{"formula": "cubic Y2O3", "case": "Ni_i defect, in the lowest form on its migration path", "xc": "r2SCAN", "remark": "the supercell may bias an open shell's anisotropy; not checked against measurements", "lowest principal value of the elastic dipole tensor for q = +2, EF = E_VBM (positive = expansive) [eV]": 2.8, "middle principal elastic dipole moment at charge +2, Fermi level at VBM (sign convention: positive expands the crystal) [eV]": 2.8, "largest principal elastic dipole component, q = +2, Fermi level referenced to and set at the VBM (positive sign for lattice dilation) [eV]": 9.7}
{"formula": "zinc-blende AlAs", "case": "Zn_Al–V_Al pair, in the lowest form on its migration path", "xc": "r2SCAN", "remark": "the pair may not be bound; a rival form or path lies close; not checked against measurements", "lowest principal value of the elastic dipole tensor for q = -4, EF = E_VBM (positive = expansive) [eV]": -3.0, "middle principal elastic dipole moment at charge -4, Fermi level at VBM (sign convention: positive expands the crystal) [eV]": -2.8, "largest principal elastic dipole component, q = -4, Fermi level referenced to and set at the VBM (positive sign for lattice dilation) [eV]": -2.5}
{"formula": "beta-Ga2O3", "sg": "C2/m, No. 12", "case": "Li_Ga–Zr_Ga pair, in its lowest form at each charge", "xc": "HSE06", "remark": "the supercell may bias an open shell's anisotropy; not checked against measurements", "lowest principal elastic dipole moment at charge 0 (positive sign: defect expands the lattice) [eV]": 5.7, "second-largest principal component of the elastic dipole tensor for charge state 0 (positive if the defect expands the lattice) [eV]": 11.1, "largest principal value of the elastic dipole tensor in charge state 0 (positive for lattice expansion) [eV]": 11.8}
{"formula": "hexagonal GaN", "case": "Mg_Ga–Sn_Ga pair, in its lowest form at each charge", "xc": "HSE06", "remark": "not checked against measurements", "lowest principal elastic dipole moment at charge 0 (positive sign: defect expands the lattice) [eV]": 9.3, "second-largest principal component of the elastic dipole tensor for charge state 0 (positive if the defect expands the lattice) [eV]": 11.9, "largest principal value of the elastic dipole tensor in charge state 0 (positive for lattice expansion) [eV]": 11.9}
{"formula": "diamond cubic Si", "sg": "Fd-3m", "case": "Bi on Si's site next to interstitial F, in its lowest form at each charge", "xc": "DD-r2SCAN", "remark": "the pair may not be bound", "lowest principal value of the elastic dipole tensor for q = +2, EF = E_VBM (positive = expansive) [eV]": 13.9, "middle principal elastic dipole moment at charge +2, Fermi level at VBM (sign convention: positive expands the crystal) [eV]": 13.9, "largest principal elastic dipole component, q = +2, Fermi level referenced to and set at the VBM (positive sign for lattice dilation) [eV]": 26.0}
{"formula": "zinc-blende ZnTe", "case": "Co_Zn defect, in its lowest form at each charge", "xc": "HSE06", "remark": "not checked against measurements", "lowest principal value of the elastic dipole tensor for q = -1, EF = E_VBM (positive = expansive) [eV]": -2.4, "middle principal elastic dipole moment at charge -1, Fermi level at VBM (sign convention: positive expands the crystal) [eV]": -2.4, "largest principal elastic dipole component, q = -1, Fermi level referenced to and set at the VBM (positive sign for lattice dilation) [eV]": -0.9}
{"formula": "α-quartz SiO2", "sg": "P3221", "case": "Al on Si's site next to Al on Si's site, in its lowest form at each charge", "xc": "HSEsol", "remark": "the supercell may bias an open shell's anisotropy; not checked against measurements", "lowest principal value of the elastic dipole tensor for q = +1, EF = E_VBM (positive = expansive) [eV]": -9.8, "middle principal elastic dipole moment at charge +1, Fermi level at VBM (sign convention: positive expands the crystal) [eV]": 6.3, "largest principal elastic dipole component, q = +1, Fermi level referenced to and set at the VBM (positive sign for lattice dilation) [eV]": 13.4}
{"formula": "alpha-Al2O3", "sg": "R-3c", "case": "Si on Al's site next to Zn on Al's site, in its lowest form at each charge", "xc": "HSE06", "remark": "the pair may not be bound; not checked against measurements", "lowest principal value of the elastic dipole tensor for q = -2, EF = E_VBM (positive = expansive) [eV]": 9.1, "middle principal elastic dipole moment at charge -2, Fermi level at VBM (sign convention: positive expands the crystal) [eV]": 31.0, "largest principal elastic dipole component, q = -2, Fermi level referenced to and set at the VBM (positive sign for lattice dilation) [eV]": 34.5}
{"formula": "monoclinic ZrO2", "sg": "P21/c", "case": "Ge on Zr's site next to Ti on Zr's site, in its lowest form at each charge", "xc": "DD-r2SCAN", "remark": "the pair may not be bound; the supercell may bias an open shell's anisotropy; not checked against measurements", "lowest principal value of the elastic dipole tensor for q = -3, EF = E_VBM (positive = expansive) [eV]": 4.2, "middle principal elastic dipole moment at charge -3, Fermi level at VBM (sign convention: positive expands the crystal) [eV]": 9.5, "largest principal elastic dipole component, q = -3, Fermi level referenced to and set at the VBM (positive sign for lattice dilation) [eV]": 22.0}
{"formula": "zinc-blende InP", "sg": "F-43m, No. 216", "case": "Mg_In–Si_In pair, in its lowest form at each charge", "xc": "DD-r2SCAN", "lowest principal elastic dipole moment at charge 0 (positive sign: defect expands the lattice) [eV]": -9.1, "second-largest principal component of the elastic dipole tensor for charge state 0 (positive if the defect expands the lattice) [eV]": -8.7, "largest principal value of the elastic dipole tensor in charge state 0 (positive for lattice expansion) [eV]": -8.1}
{"formula": "bixbyite In2O3", "sg": "Ia-3", "case": "Zn on In's site next to interstitial F, in its lowest form at each charge", "xc": "HSE06", "remark": "the supercell may bias an open shell's anisotropy; not checked against measurements", "lowest principal value of the elastic dipole tensor for q = -1, EF = E_VBM (positive = expansive) [eV]": 1.0, "middle principal elastic dipole moment at charge -1, Fermi level at VBM (sign convention: positive expands the crystal) [eV]": 4.3, "largest principal elastic dipole component, q = -1, Fermi level referenced to and set at the VBM (positive sign for lattice dilation) [eV]": 8.9}
{"formula": "rutile SnO2", "sg": "P42/mnm", "case": "interstitial S, in the lowest form on its migration path", "xc": "r2SCAN", "remark": "a rival form or path lies close; not checked against measurements", "lowest principal value of the elastic dipole tensor for q = +2, EF = E_VBM (positive = expansive) [eV]": 17.1, "middle principal elastic dipole moment at charge +2, Fermi level at VBM (sign convention: positive expands the crystal) [eV]": 21.6, "largest principal elastic dipole component, q = +2, Fermi level referenced to and set at the VBM (positive sign for lattice dilation) [eV]": 28.5}
{"formula": "monoclinic HfO2", "case": "N_O–Ta_Hf pair, in its lowest form at each charge", "xc": "r2SCAN", "remark": "the supercell may bias an open shell's anisotropy; not checked against measurements", "lowest principal value of the elastic dipole tensor for q = -1, EF = E_VBM (positive = expansive) [eV]": -2.6, "middle principal elastic dipole moment at charge -1, Fermi level at VBM (sign convention: positive expands the crystal) [eV]": -1.7, "largest principal elastic dipole component, q = -1, Fermi level referenced to and set at the VBM (positive sign for lattice dilation) [eV]": 4.5}
{"formula": "BN", "sg": "F-43m", "case": "La on B's site next to a vacancy of B, in the lowest form on its migration path", "xc": "PBEsol", "remark": "not checked against measurements", "lowest principal value of the elastic dipole tensor for q = -3, EF = E_VBM (positive = expansive) [eV]": 29.7, "middle principal elastic dipole moment at charge -3, Fermi level at VBM (sign convention: positive expands the crystal) [eV]": 66.5, "largest principal elastic dipole component, q = -3, Fermi level referenced to and set at the VBM (positive sign for lattice dilation) [eV]": 78.9}
{"formula": "wurtzite AlN", "sg": "P63mc, No. 186", "case": "Si_Al–Y_Al pair, in its lowest form at each charge", "xc": "DD-r2SCAN", "remark": "not checked against measurements", "lowest principal value of the elastic dipole tensor for q = -1, EF = E_VBM (positive = expansive) [eV]": 12.1, "middle principal elastic dipole moment at charge -1, Fermi level at VBM (sign convention: positive expands the crystal) [eV]": 19.5, "largest principal elastic dipole component, q = -1, Fermi level referenced to and set at the VBM (positive sign for lattice dilation) [eV]": 27.9}
{"formula": "cubic GaSb", "case": "Cr_Ga defect, in its lowest form at each charge", "xc": "DD-r2SCAN", "remark": "not checked against measurements", "lowest principal elastic dipole moment at charge 0 (positive sign: defect expands the lattice) [eV]": -1.7, "second-largest principal component of the elastic dipole tensor for charge state 0 (positive if the defect expands the lattice) [eV]": -0.9, "largest principal value of the elastic dipole tensor in charge state 0 (positive for lattice expansion) [eV]": 5.1}